Computed values

Q: What does r2SCAN on HSE06 geometries give for interstitial O adjacent to a Si-for-Ga substitution (O_i–Si_Ga) in InGaZnO4 (space group #10) (Ga and Zn ordered in rows, charge 0, spin 1/2, about C1 symmetry, nucleus: O with 2 Ga at 1.82 to 2.11 Å and 2 Zn at 1.98 to 2.00 Å, 2.53 Å from the atom with the most spin) (remark: this charge is never the stable one; in a test radical the isotropic part was over 25% off the all-electron value)?
A: The ¹⁷O isotropic hyperfine coupling constant is -13.8 MHz and the A_dip(¹⁷O) (A∥ = A_iso + 2A_dip) is -3.81 MHz.

Task: estimate the PBEsol on r2SCAN+rVV10 geometries result for a T-phase (P42/nmc) HfO2 (001) film with 6 layers of metal ions and vacuum on both sides (indexed on a 3.6 × 3.6 × 5.2 Å cell, with 3 H2O taken up on each face per 25 Å² cell) (remark: not checked against measurements).
Answer: energy of the uncleaved crystal above the bulk monoclinic phase (space group P21/c) 134.8 meV per cation

Task: estimate the r2SCAN result for Ge on P's site at the P core of the 30° Shockley partial in InP (space group #216) (Burgers vector 1/6⟨112⟩, line along ⟨110⟩, glide plane (111), core structure: glide set, with its core atoms paired along the line, one defect per 16.7 Å of line) (remark: not checked against measurements).
Answer: (0/-1) transition level above the bulk valence band maximum for the defect in bulk material 0.12 eV

Task: estimate the r2SCAN result for a Sb-for-Ga substitution (Sb_Ga) in zinc-blende GaAs (charge +1, 1 unpaired electron).
Answer: isotropic on-site force constant of Sb 9.5 eV/Å²

Q: What does DD-r2SCAN give for a Mo-for-In substitution (Mo_In) in bixbyite In2O3 (space group #206) (on the In site with 6 O neighbours at a mean 2.19 Å, net spin 1 μB at charge +2 and 2 μB at charge +1, in a metastable form at charge +2)?
A: The (+1/+2) thermodynamic transition level above the valence band edge is 2.45 eV and the (+1/+2) thermodynamic transition level below the conduction band edge is 1.07 eV.

Q: What does HSE06 on r2SCAN geometries give for an O atom (bonded to 2 In and 2 Zn; to 1 In and 2 Zn without the defect; 3.30 Å from the defect) at an O vacancy holding two H (charge +2; as one H on metal and a hydroxyl; the missing O was bonded to 2 In and 2 Zn; nearest metals In at 2.0 Å, Zn at 2.1 Å, In at 2.7 Å, Zn at 3.3 Å and Zn at 3.4 Å) in amorphous ternary oxide containing indium and zinc in a mole ratio of 2 to 1 (remark: such values missed their lab check; a learned potential made the glass)?
A: The ¹⁷O quadrupole coupling constant (C_Q) is 3.28 MHz.

Q: What does B2GP-PLYP-D3(BJ)//ωB97X-D3(BJ) give for gaseous Ta(NEtMe)2 (name: bis(ethylmethylamido)tantalum) (remark: not checked against measurements; a ground state's spin is unsure; spin-contaminated)?
A: The AEA is -0.11 eV and the anion VDE is 0.17 eV.

Q: What does PBEsol on HSE06 geometries give for a Co-for-Ga substitution (Co_Ga) in monoclinic Ga2O3 (charge -1, spin 3/2, on the Ga site with 6 O at a mean 2.00 Å, about Cs symmetry, nucleus: O with 2 Ga at 1.80 to 1.89 Å and 1 Co at 2.05 Å, 2.05 Å from the atom with the most spin, mean of 2 alike)?
A: The ¹⁷O isotropic hyperfine coupling constant is -15.9 MHz, the A_dip(¹⁷O) (A∥ = A_iso + 2A_dip) is -3.34 MHz and the ∫(ρ↑ − ρ↓) dV over the atom's Voronoi cell is 0.072 electrons.

Q: What does TASK give for amorphous indium gallium zinc oxide with In:Ga:Zn = 3:2:1 (remark: a learned potential made the glass; not checked against measurements)?
A: The mean conduction-band effective mass is 0.277 m_0.

Q: What does RPBE on rev-vdW-DF2 geometries give for one Mg atom on a free-standing 1H-TaS2 sheet with an O impurity on one S site of the upper surface (remark: the same calculation in r2SCAN+rVV10 missed its lab check)?
A: The E_ads at the most favorable site, referenced to the isolated atom, positive for binding is 2.40 eV, the relative energy of the permeation transition state (reference: isolated atom) is 1.00 eV, the energy relative to an adatom on the pristine sheet at its deepest site is -0.35 eV and the energy change from an adatom on the pristine sheet to the transition state for crossing the sheet is 3.05 eV.

Q: What does PBEsol on HSE06 geometries give for C in an interstitial position adjacent to Sn on a lattice site (C_i–Sn_Si) in c-Si (charge -1, spin 1/2, about Cs symmetry, nucleus: Si with 4 Si at 2.33 to 2.36 Å, 3.72 Å from the atom with the most spin, mean of 2 alike) (remark: probably depends on the cell's size)?
A: The ∫(ρ↑ − ρ↓) dV over the atom's Voronoi cell is 0.024 electrons.

Q: What does one-shot HSE06 on r2SCAN+rVV10 orbitals and geometries give for a free-standing (-111) film of 8 cation layers cut from monoclinic (P21/c) ZrO2 (with 4 × (O replaced by 2 F) on each face per 44 Å² cell) (remark: not checked against measurements; the k-mesh can miss a band edge)?
A: The average ionization potential of the two surfaces is 10.27 eV, the electron affinity E_vac − E_C (avg. of both sides) is 4.92 eV and the calculated band-gap energy (counting any surface states) is 5.3 eV.

Task: estimate the r2SCAN+rVV10 result for a T-phase (P4mm) PbTiO3 (001) layer between two grounded Pt (001) contacts (17 cation planes thick, ending in PbO, fcc Pt strained to fit the film, single domain, with Ba in place of all the outermost cations at its top interface, polarized away from the top interface) (remark: not checked against measurements; an interface reacted).
Answer: polarisation along the film normal at mid-thickness as a proportion of its bulk value 93 %

Q: What does r2SCAN-D4//ωB97X-D3(BJ) give for the gas-phase dissociative ionization e⁻ + SiF3(hfac) → SiF3⁺ + hfac + 2 e⁻ (hfac: hexafluoroacetylacetonato) (remark: not checked against measurements)?
A: The reaction threshold energy from thermochemistry at 0 K is 13.67 eV.

Task: estimate the rev-vdW-DF2 on r2SCAN+rVV10 geometries result for one CH4 molecule in methylated silica glass (SiCOH) with three Si atoms for every two methyl groups (simulation cell Si27C18O45H54) (at one cell's lowest site, centred 2.85 Å from the nearest atom of the undisturbed glass, closest contact H to H 2.64 Å) (remark: not checked against measurements; the glass is a bond-switching model).
Answer: gas insertion energy E_ins (w.r.t. the free gas, negative for binding) -0.24 eV

Q: What does ωB97X-D3(BJ) give for the reactant complex of the gas-phase protolysis IrF6 + HI → IrF5I + HF (quartet)?
A: The ΔS with respect to the free reactants at 298 K and 1 bar is -102.5 J/(mol K), the d(F–I) of the shorter extra bond linking the two reactants is 2.45 angstrom, the Mayer BO (F-I, shorter additional reactant–reactant bond) is 0.29, the fluorine–iodine interatomic distance (longer additional reactant–reactant bond) is 2.61 angstrom, the Mayer bond order of the longer additional F-I bond between the two reactants is 0.16 and the total Hirshfeld charge of the reactant 1 fragment is -0.52 e.

Q: What does ωB97M(2)//PBE0-D3(BJ) give for the gas-phase reaction SiHCl3 + H2O → SiHCl2(OH) + HCl (remark: not checked against measurements; the barrier from the reactants' complex may be much higher)?
A: The ΔH‡ (298 K), one step, relative to separated reactants is 76.5 kJ mol⁻¹.

Task: estimate the LAK on r2SCAN geometries result for an O atom (bonded to 3 In and 1 Zn at 1.96 to 2.28 Å) in a-InGaZnO (In:Ga:Zn = 5:1:3) (defect-free, quenched sample 2) (remark: such values missed their lab check; a learned potential made the glass).
Answer: ¹⁷O quadrupole coupling constant (C_Q) -1.34 MHz

Q: What does r2SCAN+rVV10 give for Ti(OiPr)4 adsorbed on TiN(111), with a full layer of O in the places of the next N, and H on one O in three (coverage 0.62 per nm², intact) (remark: an idealized termination)?
A: The deformation energy of the surface is 0.80 eV, the E(adsorbate in adsorbed geometry) − E(relaxed free adsorbate) is 1.06 eV, the interaction energy of the deformed adsorbate and surface is -3.95 eV and the nonlocal dispersion component of E_ads is -1.06 eV.

Task: estimate the r2SCAN+rVV10 result for a 6-atom Au cluster on a free monolayer of MoS2, with one top S in 16 missing (lowest form found, unreacted with the surface) (remark: this method missed its lab check).
Answer: energy per atom above the bulk-metal reference 1.10 eV and cohesive energy per atom of the adsorbed cluster, including its bonding to the surface, vs. free atoms (positive = bound) 2.72 eV

Task: estimate the RPBE on rescaled r2SCAN geometries result for a free-standing 0.64 nm thick (0001) film of Ru (space group #194) (3 atomic layers).
Answer: density of states at the Fermi level 1.03 states/(eV atom)

Task: estimate the r2SCAN-D4//ωB97X-D3(BJ) result for the gas-phase dissociative ionization e⁻ + RuCl2(CO)2 → RuCl2(CO) + CO⁺ + 2 e⁻ (remark: not checked against measurements).
Answer: reaction threshold energy from thermochemistry at 0 K 15.73 eV

Q: What does RPBE give for Al at the coincidence interface of Ir(111) with Si-terminated 3C-SiC(111) (one solute atom per 0.77 nm², matched at 4:3 surface cells, rotated by 30°, SiC strained by 1.9% and 1.9%) (remark: not checked against measurements; an idealized interface, with no sites tried inside the SiC)?
A: The min E_seg vs. substitutional solute in bulk Ir (E_seg < 0: segregation favored) is -0.28 eV.

Q: What does LC-ωPBE-D3(BJ)/SMD//B3LYP-D4 give for aqueous-phase HF attack on a GeH(GeH3)2–H cluster representing germanium with cleavage of the Ge–H bond (3 further explicit waters, etchant at 1 mol/L, direct path with no adduct) (remark: this method missed its lab check)?
A: The relative Gibbs energy of the pre-reactive complex (25 °C, separated reactants as zero) is 27.1 kJ mol⁻¹, the Gibbs energy of the activated complex minus that of the isolated reactants at 25 °C (Ge–F formation and Ge–H rupture with 4-fold hydrogen transfer) is 147.9 kJ mol⁻¹ and the ΔG_PC relative to isolated reactants (T = 25 °C) is 24.0 kJ mol⁻¹.